According to SevenNet-0 (machine-learned potential), RuIr2Co2 [R-3m] has an atomic volume of 13.2 Å3/atom. At the r2SCAN meta-GGA level, HfZrTa2Nb2 [Cm] shows an atomic volume of 19.4 Å3/atom. At the r2SCAN meta-GGA level, BaLa2Co [R-3m, no. 166] shows an atomic volume of 37.6 Å3/atom. According to DFT (PBEsol), Mg2B [P-3m1, no. 164] has an atomic volume of 15.7 Å3/atom. At the DFT (PBEsol) level, SnGeTe3 [Ima2, no. 46] shows an atomic volume of 31.0 Å3/atom. At the MACE-MPA-0 (machine-learned potential) level, Y8Cu5AuZn2 [I4/mmm, no. 139] shows an atomic volume of 22.0 Å3/atom. According to HISS, TaRu3Si2 [P4/mmm, no. 123] has an atomic volume of 13.1 Å3/atom. At the DFT (PBEsol) level, Ti2Ta2Zn [Fmmm] shows an atomic volume of 16.5 Å3/atom.